Computed values

Task: estimate the DFT-PBE result for the (0001) surface of CsPa2Sc2As5 [R-3m] (another cut).
Answer: surface formation energy 0.59 J m-2

Task: estimate the DFT-HSE06 result for RbLuSe2 [R-3m, no. 166].
Answer: calculated band-gap energy 2.79 eV

Task: estimate the DFT-r2SCAN result for La2HfSe5 [Pbam, no. 55].
Answer: magnetic moment per atom 0.00 μB per atom

Q: What does VASP (PBE, rigid bands) give for H|Ge1Si1|H at +2.5% strain with 15×10¹² electrons per cm²?
A: The Stark-induced change in the band gap is 23 meV, the applied gate voltage is 2.10 V and the t_CET is 1.92 nm.

Task: estimate the DFT-r2SCAN result for LaNi2AsN [Cmcm].
Answer: volume 14.6 Å^3/atom

Task: estimate the DFT code and PySCF (periodic CASCI) result for Rb2SiF6:Mn⁴⁺ at 6 GPa.
Answer: ⁴T_2 absorption energy 2.566 eV, energy difference between the ⁴T_2 absorption and emission maxima 0.405 eV and hν_em 1.797 eV

Q: What does DFT-r2SCAN give for Rb3IrF6 [P2_1/c, no. 14]?
A: The magnetic moment per atom is 0.00 μB per atom.

Q: What does DFT-PBE give for a SrPd(110) slab [Pm-3m, no. 221]?
A: The E_vac − EF is 2.81 eV.

Q: What does r²SCAN+rVV10, against HSE06's band edges give for H in an interstitial position in TlLaSe2 [R-3m, no. 166]?
A: The position of the defect's donor level below E_CBM is 1.62 eV, the Hi acceptor level above the VBM is 0.46 eV and the distance of the deepest charge transition level from the closer band edge is 0.46 eV.

Q: What does VASP (PBEsol with hybrid band edges) give for BAs:Be (N_Be = 10^18.8 cm⁻³, T_growth = 900 °C, anion share = 0.5) (remark: in holes, at the solubility limit)?
A: The log₁₀ of the upper limit on doping in cm⁻³ is 19.22.

Task: estimate the B3LYP-D3(BJ) result for (dimethylamino)trimethylsilane (DMATMS) at 380 °C.
Answer: reaction energy on the oxide surface -0.83 eV

Task: estimate the DFT-r2SCAN result for tetragonal NaBH4 [P4_2/nmc, no. 137].
Answer: volume 8.9 Å^3/atom

Task: estimate the DFT-r2SCAN result for YGaGeO5 [Pbam, no. 55].
Answer: volume 11.0 Å^3/atom

Task: estimate the DFT-r2SCAN result for a BaNiP(100) slab [Pnma, no. 62] (spin-paired calculation).
Answer: E_vac − EF 2.94 eV

Task: estimate the DFT-r2SCAN result for a PaB2P2N7(110) slab [Pmn2_1, no. 31].
Answer: E_vac − E_VBM 5.48 eV

Q: What does DFT-r2SCAN give for the (010) surface of CaCuAl2 [Cmcm] (remark: on (010), nearest to Al)?
A: The DFT-r2SCAN reaction barrier for N2 dissociation starting from the free molecule and clean surface is 0.14 eV, the Ea(N2* dissociation, r2SCAN) is 0.84 eV, the energy of the N2 dissociation transition state with the r2SCAN functional is 0.14 eV and the dissociative chemisorption energy of N2 with fragments on neighbouring sites at the r²SCAN level is -0.49 eV.

Task: estimate the DFT-HSE06 result for Ba2CeO4 [Pbam, no. 55].
Answer: calculated band-gap energy 4.10 eV

Task: estimate the DFT-r2SCAN result for TlAlMo2O8 [P-3m1, no. 164].
Answer: magnetic moment per atom 0.00 μB per atom

Task: estimate the HSE06 with PBE spin-orbit shift and PBE potential alignment result for InAs on AlIn3As4 (ε = +2%) with cation-first stacking (remark: positive if it keeps its carrier in the second material).
Answer: VBM offset -0.0886 eV and conduction band discontinuity -0.321 eV

Q: What does VASP (PBE) give for 10 µm of 4H-C, doped to 5e16 cm⁻³?
A: The breakdown voltage VB is 653 V, the critical field Ec is 4.50 MV/cm and the hole ionization threshold is 6.53 eV.

Task: estimate the r²SCAN+rVV10 result for Zr12P13Se11 [Pmm2] (no spin).
Answer: theoretical density 5.68 g/cm3, energy of cohesion 5.40 eV per atom and D(EF) 0.231 per eV per atom

Q: What does DD-RSH-CAM, with the vacuum from r²SCAN+rVV10 give for a CsAsO3(0001) slab [R-3, no. 148]?
A: The DD-RSH-CAM ionization potential of the most stable surface is 5.30 eV and the E_vac − E_CBM (DD-RSH-CAM) is -1.15 eV.

Task: estimate the DFT-r2SCAN result for ZnGa8As9 [I-4m2].
Answer: magnetic moment per atom 0.00 μB per atom

Q: What does DFT-r2SCAN give for BaMgGa2C6 [R3m, no. 160]?
A: The theoretical density is 4.28 g/cm3, the energy of cohesion is 5.64 eV per atom and the D(EF) is 0.224 per eV per atom.